Simulation summary

Within vdW-DF-cx, the point defect Si_Ge in Cr3Ge in #223 (1/8 substitution) is found to have an energy of substitution of -0.90 eV.
Within HSE06, Cd2Zn4S5Se in #8 is found to have a unit-cell parameter a of 14.79 angstrom, a length of lattice vector b of 3.954 angstrom and a c of 9.485 angstrom.
The point defect Te_I in AlSeI in #12 (1/12 substitution) was studied in HSE06+D3(BJ), where its calculated HOMO-LUMO gap equals 1.456 eV, its total magnetic moment per cell equals 1 μB and its largest single-site spin moment (m_max) equals 0.556 μB.
Within r2SCAN, the (10-11) facet of Ir2Pd3 in #166 (t_film = 4.7 Å) is found to have a work function φ of 5.17 eV.
The (110) facet of B2 NpTe (t_film = 7.8 Å) was studied in HSEsol, where its magnetization M equals 2.36 μ_B/atom.
SmMnSi in #129 was studied in r2SCAN (remark: doubtful: it relaxed to a cell whose proportions differ from the given one's by over 8%), where its volume per atom equals 21.2 Å³ per atom.
Within PET-OMat-S (machine-learned potential), Mo4CoNi3Ge4 in Pm is found to have an isotropic shear modulus μ (Hill approximation) of 80.77 GPa, a Hill-averaged Young's modulus of 214.2 GPa, an ω_max(Γ) of the simulation cell of 300.6 1/cm, a mixing energy relative to MoCoGe and MoNiGe in the Pnma structure of 1.325 meV/atom, a Voigt-Reuss-Hill Poisson ratio ν_VRH of 0.326 and a polycrystalline P-wave velocity of 5.814 km/s.
Within r²SCAN+SOC, ordered Hf0.5Ti1.5AlC in #156 is found to have an electronic DOS in a window of about ±0.4 eV centered on the Fermi energy of 0.353 states/eV per atom.
MoNi3 in #194 was studied in PBEsol, where its electronic DOS in a window of about ±0.4 eV centered on the Fermi energy equals 1.071 states/eV per atom.
Within SCAN+rVV10, CuRe2Co3Si3 in #38 (remark: doubtful: it includes the strain energy of another functional's geometry) is found to have a ΔH_f of -0.17 eV atom⁻¹.
Within PET-OMat-S (machine-learned potential), the (010) surface of LaGaSe2 in Pmc21 (11.6 Å film) is found to have an E_surf of 0.61 J/m².
Within r2SCAN, the neutral point defect V_Ag (10-fold site) in Ag5Ge2O6 in #162 (simulation box of 39 atoms) is found to have a largest host-atom relaxation distance of 0.230 angstrom.
Within PBEsol, the (11-20) facet of Ta2AlC MAX phase in #194 (t_film = 4.6 Å) is found to have an E_surf of 3.00 J/m².
The (100) facet of Cs2MgCl4 in #139 (t_film = 5.1 Å) was studied in HSE06, where its E_surf equals 0.14 J/m².
Within HSE06+D3(BJ), a two-dimensional (2D) nanosheet of P in #164 (1L) is found to have an ionisation energy of 6.69 eV.
Within HISS, the point defect La_Hf (12-fold site) in Hf5Te4 in #87 (1/15 substitution) is found to have an electronic DOS in a window of about ±0.4 eV centered on the Fermi energy of 0.446 states/eV per atom.